Simulation summary

ωB97M-V/SMD//B3LYP-D4 with no outer waters run on the aqueous conversion of [Hf(C2O4)(OH)2(H2O)3] (pentagonal bipyramidal, singlet, ligand bound by 2 carboxyl O) to [Hf(C2O4)(OH)2(H2O)2] (octahedral, singlet, ligand bound by 2 carboxyl O), balanced by liquid water; ligand, in any protonation state: oxalate (remark: not checked against measurements) finished: standard Gibbs energy change at 25 °C = -0.4 kJ/mol
ωB97M-V/SMD//B3LYP-D4 with no outer waters run on aqueous conversion of [Co(NH3)(OH)(H2O)4]⁺ (octahedral, quartet) to [Co(NH3)(OH)(H2O)3]⁺ (trigonal bipyramidal, quartet), balanced by liquid water (remark: not checked against measurements; a structure keeps a stray imaginary mode) finished: standard Gibbs energy change at 25 °C = 3.9 kJ/mol
PBE0-D3(BJ)/SMD//B3LYP-D4 with no outer waters run on coordination change in water from six-coordinate octahedral [In(OH)3(H2O)3] to five-coordinate trigonal bipyramidal [In(OH)3(H2O)2] (both in the singlet state), balanced by liquid water (remark: not checked against measurements) finished: standard Gibbs energy change at 25 °C = -8.6 kJ/mol
ωB97M-V/SMD//B3LYP-D4 with 12 explicit outer waters and a learned potential's vibrations run on aqueous conversion of [TeCl3(OH)(H2O)] (square pyramidal, singlet) to [TeCl3(OH)(H2O)2] (octahedral, singlet), balanced by liquid water (remark: not checked against measurements; unsure by about 10 kJ/mol) finished: standard Gibbs energy change at 25 °C = 6.0 kJ/mol
PBE0-D3(BJ)/SMD//B3LYP-D4 with no outer waters run on aqueous conversion of [Fe(C4H4O5)(H2O)4]⁺ (octahedral, sextet, ligand bound by 1 alcohol O and 1 carboxyl O, protonated at carboxyl O) to [Fe(C4H5O5)(OH)(H2O)3]⁺ (octahedral, sextet, ligand bound by 1 alcohol OH and 1 carboxyl O, protonated at carboxyl O and coordinated alcohol O), balanced by liquid water; ligand, in any protonation state: L-malate (remark: not checked against measurements) finished: standard Gibbs energy change at 25 °C = 16.8 kJ/mol
r²SCAN-D4/SMD//B3LYP-D4 with no outer waters run on the aqueous conversion of [Ag(C3H4N2)(H2O)3]⁺ (roughly tetrahedral, singlet, ligand bound by 1 ring N, protonated at ring N) to [Ag(C3H4N2)(H2O)]⁺ (linear, singlet, ligand bound by 1 ring N, protonated at ring N), balanced by liquid water; ligand, in any protonation state: pyrazole (remark: not checked against measurements) finished: standard Gibbs energy change at 25 °C = -11.5 kJ/mol
PBE0-D3(BJ)/SMD//B3LYP-D4 with no outer waters run on aqueous conversion of [Sr(NH2OH)(H2O)7]²⁺ (dodecahedral, singlet, ligand bound by 1 amine N, protonated at O on N) to [Sr(NH2OH)(H2O)6]²⁺ (capped octahedral, singlet, ligand bound by 1 amine N, protonated at O on N), balanced by liquid water; ligand, in any protonation state: hydroxylamine (remark: not checked against measurements) finished: standard Gibbs energy change at 25 °C = 15.6 kJ/mol
LC-ωPBE-D3(BJ)/SMD//B3LYP-D4 with no outer waters run on aqueous conversion of [MnF3(H2O)3]⁻ (distorted octahedral, sextet) to [MnF3(H2O)]⁻ (tetrahedral, sextet), balanced by liquid water (remark: not checked against measurements) finished: standard Gibbs energy change at 25 °C = -27.2 kJ/mol
ωB97M-V/SMD//B3LYP-D4 with no outer waters run on the aqueous conversion of [Zr(CH3O3S)(OH)3(H2O)2] (distorted octahedral, singlet, ligand bound by 1 sulfuryl O) to [Zr(CH3O3S)(OH)3(H2O)3] (capped octahedral, singlet, ligand bound by 1 sulfuryl O), balanced by liquid water; ligand, in any protonation state: methanesulfonate (remark: not checked against measurements) finished: standard Gibbs energy change at 25 °C = 22.2 kJ/mol
ωB97M-V/SMD//B3LYP-D4 with no outer waters run on aqueous conversion of [Fe(NO2)(H2O)5]²⁺ (pentagonal bipyramidal, sextet, ligand bound by 2 O) to [Fe(NO2)(H2O)5]²⁺ (octahedral, sextet, ligand bound by 1 N), ligand, in any protonation state: nitrite (remark: not checked against measurements) finished: standard Gibbs energy change at 25 °C = 21.2 kJ/mol
r²SCAN-D4/SMD//B3LYP-D4 with no outer waters run on aqueous conversion of [Co(C3H4N2)(OH)(H2O)4]⁺ (octahedral, quartet, ligand bound by 1 ring N, protonated at ring N) to [Co(C3H4N2)(OH)(H2O)3]⁺ (trigonal bipyramidal, quartet, ligand bound by 1 ring N, protonated at ring N), balanced by liquid water; ligand, in any protonation state: pyrazole (remark: not checked against measurements) finished: standard Gibbs energy change at 25 °C = 3.9 kJ/mol
LC-ωPBE-D3(BJ)/SMD//B3LYP-D4 with no outer waters run on the aqueous conversion of [Pt(SO4)(H2O)3] (square planar, singlet, ligand bound by 1 sulfuryl O) to [Pt(SO4)(H2O)2] (square planar, singlet, ligand bound by 2 sulfuryl O), balanced by liquid water; ligand, in any protonation state: sulfate (remark: not checked against measurements) finished: standard Gibbs energy change at 25 °C = 10.7 kJ/mol
r²SCAN-D4/SMD//B3LYP-D4 with no outer waters run on aqueous conversion of [Bi(C2H3N3)(H2O)7]³⁺ (square antiprismatic, singlet, ligand bound by 1 ring N, protonated at ring N) to [Bi(C2H3N3)(H2O)6]³⁺ (pentagonal bipyramidal, singlet, ligand bound by 1 ring N, protonated at ring N), balanced by liquid water; ligand, in any protonation state: 1,2,4-triazole (remark: not checked against measurements) finished: standard Gibbs energy change at 25 °C = 18.3 kJ/mol
ωB97M-V/SMD//B3LYP-D4 with 12 explicit outer waters and a learned potential's vibrations run on aqueous conversion of [Bi(C6H5O7)(H2O)4] (capped trigonal prismatic, singlet, ligand bound by 1 alcohol O and 2 carboxyl O, protonated at carboxyl O) to [Bi(C6H5O7)(H2O)5] (dodecahedral, singlet, ligand bound by 1 alcohol O and 2 carboxyl O, protonated at carboxyl O), balanced by liquid water; ligand, in any protonation state: citrate (remark: not checked against measurements; unsure by about 10 kJ/mol) finished: standard Gibbs energy change at 25 °C = 2.0 kJ/mol
PBE0-D3(BJ)/SMD//B3LYP-D4 with no outer waters run on the aqueous conversion of [CdF(OH)(H2O)3] (distorted trigonal bipyramidal, singlet) to [CdF(OH)(H2O)2] (tetrahedral, singlet), balanced by liquid water (remark: not checked against measurements; a structure keeps a stray imaginary mode) finished: standard Gibbs energy change at 25 °C = -3.0 kJ/mol
LC-ωPBE-D3(BJ)/SMD//B3LYP-D4 with no outer waters run on the aqueous conversion of [SbCl2(OH)(H2O)] (seesaw, singlet) to [SbCl2(OH)(H2O)2] (square pyramidal, singlet), balanced by liquid water (remark: not checked against measurements) finished: standard Gibbs energy change at 25 °C = 12.0 kJ/mol
LC-ωPBE-D3(BJ)/SMD//B3LYP-D4 with no outer waters run on aqueous conversion of [Co(NH3)2(OH)(H2O)3]⁺ (octahedral, quartet) to [Co(NH3)2(OH)(H2O)]⁺ (tetrahedral, quartet), balanced by liquid water (remark: not checked against measurements) finished: standard Gibbs energy change at 25 °C = -27.5 kJ/mol
r²SCAN-D4/SMD//B3LYP-D4 with no outer waters run on the aqueous conversion of [Fe(C3H2O4)(OH)(H2O)3] (octahedral, sextet, ligand bound by 2 carboxyl O) to [Fe(C3H2O4)(OH)(H2O)2] (trigonal bipyramidal, sextet, ligand bound by 2 carboxyl O), balanced by liquid water; ligand, in any protonation state: malonate (remark: not checked against measurements) finished: standard Gibbs energy change at 25 °C = 2.7 kJ/mol
PBE0-D3(BJ)/SMD//B3LYP-D4 with no outer waters run on the aqueous conversion of [CoCl(OH)(H2O)4]⁺ (octahedral, singlet) to [CoCl(OH)(H2O)4]⁺ (octahedral, quintet) (remark: not checked against measurements; a closed shell was kept, though an open one is lower; a species may have a lower form) finished: standard Gibbs energy change at 25 °C = -28.4 kJ/mol
PBE0-D3(BJ)/SMD//B3LYP-D4 with no outer waters run on aqueous conversion of [La(C6H5O7)(H2O)6] (tricapped trigonal prismatic, singlet, ligand bound by 3 carboxyl O, protonated at alcohol O) to [La(C6H5O7)(H2O)6] (tricapped trigonal prismatic, singlet, ligand bound by 1 alcohol OH and 2 carboxyl O, protonated at coordinated alcohol O), ligand, in any protonation state: citrate (remark: not checked against measurements) finished: standard Gibbs energy change at 25 °C = -18.5 kJ/mol
r²SCAN-D4/SMD//B3LYP-D4 with no outer waters run on aqueous conversion of [Y(C6H5O7)(H2O)5] (dodecahedral, singlet, ligand bound by 1 alcohol OH and 2 carboxyl O, protonated at coordinated alcohol O) to [Y(C6H5O7)(H2O)6] (capped square antiprismatic, singlet, ligand bound by 1 alcohol OH and 2 carboxyl O, protonated at coordinated alcohol O), balanced by liquid water; ligand, in any protonation state: citrate (remark: not checked against measurements) finished: standard Gibbs energy change at 25 °C = 13.3 kJ/mol
r²SCAN-D4/SMD//B3LYP-D4 with no outer waters run on aqueous conversion of [La(SO4)(H2O)7]⁺ (capped square antiprismatic, singlet, ligand bound by 2 sulfuryl O) to [La(SO4)(H2O)8]⁺ (capped square antiprismatic, singlet, ligand bound by 1 sulfuryl O), balanced by liquid water; ligand, in any protonation state: sulfate (remark: not checked against measurements) finished: standard Gibbs energy change at 25 °C = 13.0 kJ/mol
PBE0-D3(BJ)/SMD//B3LYP-D4 with no outer waters run on aqueous conversion of [Ce(NO3)(H2O)8]²⁺ (capped square antiprismatic, doublet, ligand bound by 1 O) to [Ce(NO3)(H2O)7]²⁺ (capped square antiprismatic, doublet, ligand bound by 2 O), balanced by liquid water; ligand, in any protonation state: nitrate (remark: not checked against measurements) finished: standard Gibbs energy change at 25 °C = -13.3 kJ/mol
ωB97M-V/SMD//B3LYP-D4 with 12 explicit outer waters and a learned potential's vibrations run on aqueous conversion of [Cu(C4H4NO2)(H2O)] (linear, singlet, ligand bound by 1 amide N) to [Cu(C4H4NO2)(H2O)2] (T-shaped, singlet, ligand bound by 1 amide N), balanced by liquid water; ligand, in any protonation state: succinimidate (remark: not checked against measurements; unsure by about 10 kJ/mol) finished: standard Gibbs energy change at 25 °C = 20.0 kJ/mol
PBE0-D3(BJ)/SMD//B3LYP-D4 with no outer waters run on the aqueous conversion of [Pb(HO2)(OH)(H2O)2] (distorted seesaw, singlet, ligand bound by 1 O, protonated at O) to [Pb(HO2)(OH)(H2O)] (trigonal pyramidal, singlet, ligand bound by 1 O, protonated at O), balanced by liquid water; ligand, in any protonation state: peroxide (remark: not checked against measurements) finished: standard Gibbs energy change at 25 °C = -11.3 kJ/mol
LC-ωPBE-D3(BJ)/SMD//B3LYP-D4 with no outer waters run on the aqueous conversion of [Hf(CO3)(OH)2(H2O)3] (pentagonal bipyramidal, singlet, ligand bound by 2 O) to [Hf(HCO3)(OH)3(H2O)2] (octahedral, singlet, ligand bound by 1 O, protonated at O), balanced by liquid water; ligand, in any protonation state: carbonate (remark: not checked against measurements) finished: standard Gibbs energy change at 25 °C = -3.9 kJ/mol
LC-ωPBE-D3(BJ)/SMD//B3LYP-D4 with no outer waters run on aqueous conversion of [Ni(CO3)(H2O)4] (distorted octahedral, triplet, ligand bound by 2 O) to [Ni(CO3)(H2O)5] (octahedral, triplet, ligand bound by 1 O), balanced by liquid water; ligand, in any protonation state: carbonate (remark: not checked against measurements) finished: standard Gibbs energy change at 25 °C = 14.6 kJ/mol
LC-ωPBE-D3(BJ)/SMD//B3LYP-D4 with no outer waters run on aqueous conversion of [Zn(C4H5O6)(H2O)4]⁺ (octahedral, singlet, ligand bound by 1 alcohol OH and 1 carboxyl O, protonated at alcohol O, carboxyl O and coordinated alcohol O) to [Zn(C4H5O6)(H2O)3]⁺ (trigonal bipyramidal, singlet, ligand bound by 1 alcohol OH and 1 carboxyl O, protonated at alcohol O, carboxyl O and coordinated alcohol O), balanced by liquid water; ligand, in any protonation state: L-tartrate (remark: not checked against measurements) finished: standard Gibbs energy change at 25 °C = 14.8 kJ/mol
ωB97M-V/SMD//B3LYP-D4 with no outer waters run on aqueous conversion of [Fe(CN)3(H2O)3]⁻ (octahedral, quintet, ligand bound by 3 C) to [Fe(CN)3(H2O)3]⁻ (octahedral, singlet, ligand bound by 3 C), ligand, in any protonation state: cyanide (remark: not checked against measurements; a species may have a lower form) finished: standard Gibbs energy change at 25 °C = 19.5 kJ/mol
PBE0-D3(BJ)/SMD//B3LYP-D4 with no outer waters run on aqueous conversion of [Mn(C6H4O2)(H2O)4] (octahedral, sextet, ligand bound by 2 phenolic O) to [Mn(C6H4O2)(H2O)3] (trigonal bipyramidal, sextet, ligand bound by 2 phenolic O), balanced by liquid water; ligand, in any protonation state: catecholate (remark: not checked against measurements) finished: standard Gibbs energy change at 25 °C = 0.8 kJ/mol
r²SCAN-D4/SMD//B3LYP-D4 with no outer waters run on aqueous conversion of [Cu(CH2N5)(OH)(H2O)3] (square pyramidal, doublet, ligand bound by 1 ring N) to [Cu(CH2N5)(OH)(H2O)2] (square planar, doublet, ligand bound by 1 ring N), balanced by liquid water; ligand, in any protonation state: 5-aminotetrazolate (remark: not checked against measurements) finished: standard Gibbs energy change at 25 °C = 2.5 kJ/mol
LC-ωPBE-D3(BJ)/SMD//B3LYP-D4 with no outer waters run on aqueous conversion of [TiO(NH3)(H2O)4]²⁺ (octahedral, singlet) to [TiO(NH3)(H2O)5]²⁺ (pentagonal bipyramidal, singlet), balanced by liquid water (remark: not checked against measurements) finished: standard Gibbs energy change at 25 °C = 37.4 kJ/mol